Relaxed structures from a DFT study of the aqueous cleavage of the Ta-O bond of TaO(OH)2-OTaO(OH)2 (a cluster model of Ta2O5) by H3PO4; 6 further explicit waters

They can include metastable forms and fragments. Learned potentials proposed many of the starting structures.

The reactants' complex (19 H, 17 O, 1 P and 2 Ta atoms, singlet), relaxed in B3LYP-D4 in a continuum of water:
39
pbc="F F F"
O -0.312 0.427 -2.43
Ta 0.809 -1.113 -1.29
O 1.847 -2.113 -0.028
O 2.183 -0.754 -2.614
O -0.656 -0.74 -0.068
Ta -1.785 -0.953 1.469
O -1.456 -2.074 3.042
O -2.956 -2.29 0.631
O -0.213 0.27 2.473
O -2.376 2.873 1.006
P -1.042 2.998 0.156
O -1.231 2.514 -1.253
O -0.861 4.587 0.05
O 0.115 2.394 0.927
O 1.679 0.734 -0.368
O 0.019 -2.552 -2.23
O 3.071 1.907 -2.399
O -2.89 0.428 1.711
O -2.174 -3.813 -1.489
O 2.148 -1.089 2.511
H 2.009 -1.801 0.895
H 2.606 0.109 -2.794
H -3.919 -2.269 0.734
H -0.069 1.121 1.966
H -2.478 -3.303 -0.695
H 2.942 -0.536 2.593
H -0.668 5.023 0.898
H -0.671 1.241 -1.933
H 2.217 1.275 -0.995
H 0.668 -0.181 2.532
H 1.078 1.373 0.119
H -1.989 -4.707 -1.162
H -1.19 -1.692 3.892
H 3.991 2.198 -2.302
H -2.601 1.924 1.285
H 2.621 2.628 -2.868
H -0.807 -3.065 -1.972
H 0.126 0.757 -3.23
H 2.215 -1.737 3.231

The products' complex (19 H, 17 O, 1 P and 2 Ta atoms, singlet), relaxed in B3LYP-D4 in a continuum of water:
39
pbc="F F F"
O -3.53 -1.51 -0.131
Ta -2.358 -0.34 -1.108
O -1.722 -1.627 -2.427
O -2.336 1.039 0.194
O -0.721 -1.219 0.053
Ta 2.516 1.285 0.334
O 2.932 -0.63 0.561
O -0.683 0.867 -1.952
O 3.961 2.378 0.898
O -0.71 2.007 2.044
P 0.146 0.94 2.696
O 1.604 1.076 2.128
O 0.28 1.21 4.27
O -0.349 -0.478 2.566
O 1.368 -0.408 -3.138
O -3.658 0.476 -2.283
O 1.487 -2.188 -1.117
O 2.919 1.098 -1.512
O -3.018 -1.269 2.547
O 0.867 2.2 -0.156
H -0.823 -1.834 -2.717
H -1.743 1.435 0.888
H -0.153 1.404 -1.305
H 0.077 -1.636 -0.366
H -0.011 0.395 -2.51
H 0.222 2.337 0.584
H 0.532 2.121 4.498
H -0.522 -0.953 0.995
H 1.506 -0.676 -4.059
H 3.896 3.32 1.126
H -3.825 0.192 -3.194
H 1.7 -3.133 -1.081
H 2.716 -0.993 1.436
H -2.077 -0.976 2.611
H 2.43 0.609 -2.222
H 2.137 -1.725 -0.529
H -3.072 -2.064 3.099
H -3.429 -1.508 0.858
H 1.444 -1.221 -2.579

An intermediate (19 H, 17 O, 1 P and 2 Ta atoms, singlet), relaxed in B3LYP-D4 in a continuum of water:
39
pbc="F F F"
O 0.401 1.05 -2.621
Ta 1.201 -0.583 -1.393
O 2.043 -1.815 -0.087
O 2.777 -0.433 -2.519
O -0.2 -0.139 -0.218
Ta -1.732 0.08 1.043
O -1.495 -1.682 1.689
O -2.941 0.608 2.472
O -0.106 0.797 2.372
O -1.684 2.052 0.467
P -0.614 3.105 0.047
O -0.457 3.144 -1.454
O -1.174 4.524 0.556
O 0.656 2.873 0.847
O 2.213 1.116 -0.314
O 0.292 -1.866 -2.452
O 1.86 -0.96 2.54
O -3.076 -0.37 -0.304
O 0.167 -3.583 0.898
O -2.249 -2.453 -1.949
H 2.898 -2.219 -0.302
H 3.463 0.224 -2.698
H -3.008 1.457 2.931
H 0.291 1.617 1.969
H 0.902 -3.03 0.541
H -2.329 -3.264 -1.424
H -1.945 4.844 0.058
H 0.941 1.33 -3.377
H 1.645 1.816 0.138
H 0.651 0.141 2.465
H 2.933 1.577 -0.769
H 0.557 -4.082 1.633
H -0.874 -2.428 1.439
H 2.694 -0.538 2.796
H -3.509 0.32 -0.831
H 1.998 -1.266 1.612
H -0.663 -2.126 -2.282
H 0.048 1.898 -2.158
H -2.575 -1.733 -1.358

An intermediate (19 H, 17 O, 1 P and 2 Ta atoms, singlet), relaxed in B3LYP-D4 in a continuum of water:
39
pbc="F F F"
O 0.031 1.964 1.969
Ta 1.267 1.62 0.572
O 2.555 0.533 1.564
O 2.279 3.265 0.702
O 0.397 0.128 -0.228
Ta 0.082 -1.397 -1.445
O 1.326 -2.515 -0.552
O 1.123 -0.262 -2.712
O -0.188 -2.632 -2.914
O -3.321 -0.593 0.323
P -2.687 -1.48 -0.818
O -1.858 -0.56 -1.793
O -1.464 -2.278 -0.241
O -3.763 -2.271 -1.462
O -1.874 0.161 2.392
O -0.743 -2.235 2.447
O -2.258 2.1 -1.688
O 2.534 1.377 -1.281
O 1.992 -2.066 1.994
O 0.065 2.819 -0.831
H 3.286 0.936 2.058
H 2.77 3.822 0.082
H -2.946 2.246 -1.02
H -0.715 1.334 2.181
H 1.317 -0.589 -3.602
H -1.016 -2.378 1.513
H 1.614 -2.437 0.4
H -2.724 -0.257 1.062
H -2.451 0.304 3.159
H -2.165 1.115 -1.75
H -1.41 -0.715 2.548
H 2.282 -1.12 1.921
H 0.238 -2.19 2.403
H 2.084 0.798 -1.971
H 2.852 2.179 -1.724
H -0.428 -2.507 -3.842
H 2.707 -2.544 2.44
H 0.071 3.781 -0.714
H -0.865 2.545 -1.142

An intermediate (19 H, 17 O, 1 P and 2 Ta atoms, singlet), relaxed in B3LYP-D4 in a continuum of water:
39
pbc="F F F"
O -1.137 1.671 2.168
Ta 0.712 1.704 1.852
O 1.364 0.486 3.155
O 1.2 3.298 2.802
O 0.681 0.277 0.466
Ta 0.024 -1.075 -0.624
O 1.27 -2.421 0.049
O 0.805 -0.357 -2.255
O -0.615 -2.727 -1.99
O -3.005 0.22 1.159
P -2.672 -0.813 0.108
O -1.807 -0.165 -1.077
O -1.474 -1.764 0.588
O -3.843 -1.603 -0.406
O -1.805 2.501 -1.39
O -3.037 -3.649 -1.898
O 2.722 1.57 -1.697
O 2.707 1.933 0.892
O 1.589 -2.136 2.793
O 0.223 3.044 0.131
H 0.945 3.294 -0.467
H 1.826 4.028 2.699
H 2.057 0.884 -1.941
H -1.883 1.098 1.77
H 0.489 -0.448 -3.166
H 2.468 -2.461 3.043
H 1.526 -2.282 1.819
H -2.629 2.849 -1.014
H 1.2 -3.359 -0.185
H -1.876 1.515 -1.309
H -3.426 -2.93 -1.321
H 1.452 -0.506 3.048
H -3.105 -4.465 -1.38
H 3.204 2.745 1.081
H 2.76 1.772 -0.107
H -1.549 -3.13 -1.962
H -0.34 -2.691 -2.919
H -0.581 2.839 -0.453
H 3.562 1.255 -2.063

An intermediate (19 H, 17 O, 1 P and 2 Ta atoms, singlet), relaxed in B3LYP-D4 in a continuum of water:
39
pbc="F F F"
O -2.114 -2.42 -0.576
Ta -1.762 -0.851 -1.655
O -0.172 -2.089 -2.582
O -2.674 0.451 -0.605
O -0.118 -0.493 -0.313
Ta 1.816 0.235 -0.208
O 1.985 -0.834 -1.861
O -0.897 0.499 -2.858
O 3.42 1.253 -0.444
O -0.427 2.949 2.372
P -0.147 1.482 2.284
O 1.106 1.22 1.345
O 0.316 0.948 3.706
O -1.281 0.604 1.759
O -0.073 3.904 -0.183
O -3.093 -1.321 -2.95
O -1.513 -2.108 2.137
O 2.548 -1.12 0.971
O 1.014 -1.576 3.308
O 0.935 1.812 -1.465
H -0.141 -3.005 -2.261
H -2.35 0.721 0.288
H 0.202 1.436 -2.035
H 0.543 4.651 -0.166
H -0.447 0.259 -3.682
H 0.565 2.614 -0.983
H 0.594 -0.023 3.657
H -0.57 -0.193 0.528
H -0.202 3.647 0.765
H 3.584 2.043 -0.979
H -3.234 -0.979 -3.846
H -1.565 -1.121 2.13
H 2.759 -0.741 -2.437
H 0.173 -1.931 2.946
H 2.994 -1.918 0.647
H -2.211 -2.404 2.742
H 1.594 -1.473 2.521
H -1.894 -2.443 0.386
H 0.738 -1.687 -2.405

An intermediate (19 H, 17 O, 1 P and 2 Ta atoms, singlet), relaxed in B3LYP-D4 in a continuum of water:
39
pbc="F F F"
O -2.4 -2.101 -0.236
Ta -1.916 -0.4 -1.622
O -0.842 -1.775 -2.602
O -2.575 0.684 -0.169
O -0.149 -0.388 -0.483
Ta 1.918 -0.012 -0.712
O 1.658 -0.883 -2.4
O -1.308 1.101 -2.711
O 3.647 0.737 -1.096
O 0.569 2.872 2.359
P 0.614 1.389 2.15
O 1.603 1.016 0.99
O 1.245 0.72 3.457
O -0.723 0.711 1.851
O -1.294 -1.878 2.181
O -3.532 -0.769 -2.5
O 1.42 -1.905 2.788
O 2.476 -1.532 0.294
O 0.836 3.99 -0.12
O 1.123 1.841 -1.649
H -1.228 -2.113 -3.425
H -2.083 0.902 0.655
H 0.242 1.696 -2.078
H -2.002 -2.059 0.686
H -1.175 0.987 -3.666
H 1.034 2.657 -1.068
H 1.36 -0.263 3.346
H -0.392 -0.062 0.426
H -1.159 -0.893 2.212
H 3.876 1.516 -1.625
H -4.318 -1.21 -2.843
H 1.742 -2.597 3.387
H 0.787 -1.303 -2.63
H 1.624 4.555 -0.132
H 2.187 -1.718 1.224
H 0.467 -2.101 2.626
H 0.76 3.664 0.814
H -2.194 -2.984 -0.585
H -1.899 -2.091 2.908

An intermediate (19 H, 17 O, 1 P and 2 Ta atoms, singlet), relaxed in B3LYP-D4 in a continuum of water:
39
pbc="F F F"
O -2.625 -2.313 -0.906
Ta -2.192 -0.598 -1.695
O -0.759 -1.561 -2.759
O -2.804 0.501 -0.241
O -0.337 -0.66 -0.181
Ta 1.698 0.45 -0.414
O 1.54 -0.397 -2.102
O -1.415 0.964 -2.676
O 3.268 1.504 -0.674
O -0.494 2.758 2.597
P -0.069 1.336 2.388
O 1.076 1.234 1.309
O 0.618 0.837 3.739
O -1.168 0.362 1.978
O -0.478 3.991 0.206
O -3.746 -0.569 -2.834
O 2.153 -1.332 3.243
O 2.492 -1.017 0.537
O 0.604 -3.095 0.021
O 0.45 1.997 -1.212
H -0.646 -2.506 -2.578
H -2.357 0.651 0.623
H -0.297 1.684 -1.816
H -0.09 -1.636 -0.089
H -0.996 0.831 -3.54
H 0.108 2.766 -0.652
H 1.149 0.003 3.625
H -0.694 -0.369 0.738
H -0.495 3.627 1.132
H 3.43 2.11 -1.415
H -4.408 -1.276 -2.781
H 2.972 -1.328 3.765
H 0.727 -0.863 -2.459
H 1.478 -2.707 0.228
H 2.435 -1.124 1.52
H 1.735 -2.188 3.437
H 0.345 -3.58 0.819
H -2.357 -3.219 -1.109
H 0.147 4.732 0.23

The products' complex (19 H, 17 O, 1 P and 2 Ta atoms, singlet), relaxed in B3LYP-D4 in a continuum of water:
39
pbc="F F F"
O -3.173 -1.883 -0.467
Ta -1.711 -1.188 -1.502
O -1.201 -2.814 -2.387
O -2.331 0.787 -0.574
O -0.528 -1.363 0.09
Ta 2.693 0.984 0.712
O 4.05 0.332 1.887
O -0.157 -0.01 -2.176
O 2.987 2.854 1.023
O -0.903 1.853 1.347
P -0.282 0.958 2.401
O 1.243 0.767 2.078
O -0.317 1.813 3.758
O -0.937 -0.383 2.608
O 2.349 -1.006 -2.535
O -2.807 -0.504 -2.965
O 1.976 -0.963 0.116
O 3.661 0.845 -0.934
O -3.532 -1.023 2.07
O 0.993 1.667 -0.51
H -0.671 -2.879 -3.196
H -1.806 1.166 0.196
H 0.596 1.013 -1.172
H -0.799 -1.139 1.011
H -0.378 0.497 -2.972
H 0.234 1.922 0.081
H -3.264 0.824 -0.315
H -0.042 1.316 4.547
H 2.444 -1.737 -3.163
H 2.553 3.603 0.588
H -3.153 0.389 -3.1
H 2.24 -1.218 -0.805
H 3.986 0.147 2.837
H -2.615 -0.757 2.33
H 3.422 0.285 -1.703
H 0.959 -1.13 0.138
H -3.813 -1.664 2.74
H -3.369 -1.647 0.479
H 1.401 -0.716 -2.563

The products' complex (19 H, 17 O, 1 P and 2 Ta atoms, singlet), relaxed in B3LYP-D4 in a continuum of water:
39
pbc="F F F"
O 1.847 -0.731 3.368
Ta 2.447 -0.978 1.578
O 1.413 0.938 1.123
O 3.444 -2.618 1.812
O 4.012 0.165 1.622
Ta -2.28 0.362 0.098
O -3.858 1.461 0.39
O 2.905 -0.911 -0.597
O -1.262 0.921 1.455
O 1.105 -1.361 -2.41
P -0.112 -0.483 -2.412
O -0.808 -0.526 -1.004
O 0.06 0.962 -2.825
O -1.22 -1.086 -3.428
O -1.678 2.06 -1.229
O 0.836 -1.762 0.89
O -0.773 -0.421 3.786
O -3.463 -0.286 -1.843
O 1.93 2.166 -1.179
O -2.931 -1.327 0.796
H -1.258 -2.059 -3.432
H 3.034 -3.495 1.858
H 3.485 -0.213 -0.938
H 1.732 3.114 -1.139
H 2.198 -1.087 -1.3
H -2.588 -1.684 1.63
H 0.883 -0.619 3.607
H -2.394 2.553 -1.66
H -1.013 1.799 -1.94
H 0.424 0.942 1.233
H 0.239 -1.424 0.191
H 1.615 1.407 0.262
H -4.57 1.581 -0.256
H 1.284 1.793 -1.827
H -4.086 0.348 -2.232
H -1.012 0.094 2.975
H -1.018 0.149 4.531
H -2.894 -0.598 -2.578
H 4.324 0.858 1.024

The reactants' complex (19 H, 17 O, 1 P and 2 Ta atoms, singlet), relaxed in B3LYP-D4 in a continuum of water:
39
pbc="F F F"
O 0.582 0.969 -2.536
Ta 1.287 -0.604 -1.753
O 2.342 -2.168 -0.564
O 2.904 -0.756 -2.81
O 0.191 -0.605 -0.161
Ta -0.631 -1.285 1.455
O -1.083 -1.816 3.264
O -1.785 -2.525 0.578
O 0.635 0.334 2.456
O -1.454 2.793 1.307
P -0.253 3.08 0.311
O -0.636 2.774 -1.11
O -0.104 4.671 0.396
O 0.999 2.412 0.845
O 2.535 0.764 -0.458
O 0.256 -1.899 -2.712
O -2.72 0.773 -1.161
O -1.968 0.243 1.486
O 1.037 -2.401 1.625
O -2.345 -1.786 -1.978
H 3.309 -2.147 -0.498
H 3.8 -1.059 -2.606
H -2.058 -2.378 -0.365
H 0.783 1.146 1.885
H 1.956 -2.333 0.36
H -3.095 -2.098 -2.506
H 0.239 4.998 1.246
H 0.139 1.706 -2.015
H 3.234 1.242 -0.93
H 1.518 0.022 2.709
H 1.977 1.455 0.021
H 1.251 -2.897 2.427
H -0.644 -1.838 4.125
H -2.037 1.458 -1.318
H -1.65 1.805 1.416
H -2.583 0.551 -0.213
H -0.722 -1.945 -2.541
H -2.699 0.163 2.118
H -2.507 -0.82 -1.799
